Simulation summary

According to linear response in PBEsol, with spin-orbit coupling, Nb$_{2}$Te$_{2}$Se (space group P2$_{1}$/m, #11) has an EPC constant λ calculated with SOC of 0.56. According to linear response in PBEsol, with spin-orbit coupling, Pd$_{3}$Ru$_{3}$Ta$_{2}$ (space group Pmmm, #47) has an EPC constant λ calculated with SOC of 0.30. At the linear response in PBEsol, with spin-orbit coupling level, Pt$_{3}$Te$_{8}$ (space group R$\bar{3}$, #148) shows an EPC constant λ calculated with SOC of 0.66. According to linear response in PBEsol, with spin-orbit coupling, Al$_{2}$ZnW (space group I4/mmm, #139) has an EPC constant λ calculated with SOC of 0.070. At the linear response in PBEsol, with spin-orbit coupling level, Ir$_{3}$WTi$_{4}$ (space group Im$\bar{3}$m, #229) shows an EPC constant λ calculated with SOC of 0.71. At the linear response in PBEsol, with spin-orbit coupling level, Ti2InN (space group P63/mmc) shows an EPC constant λ calculated with SOC of 0.40.